Task: estimate the HSE06 result for a Ti atom occupying a Hf lattice site in monoclinic HfO₂ (μ_tot(q = -1) = 1 μB, μ_tot(q = -2) = 2 μB) (remark: such values missed their lab check).
Answer: relaxation energy in charge state -1, from the equilibrium geometry of charge state -2 0.93 eV, Huang–Rhys factor for lattice relaxation after the charge-state change -2 → -1, evaluated in charge state -1 16, ħω_eff, charge state q = -1, along the -1/-2 configuration coordinate 52 meV, relaxation energy in charge state -2, from the equilibrium geometry of charge state -1 0.83 eV, Huang–Rhys factor for lattice relaxation after the charge-state change -1 → -2, evaluated in charge state -2 15 and ħω_eff, charge state q = -2, along the -1/-2 configuration coordinate 48 meV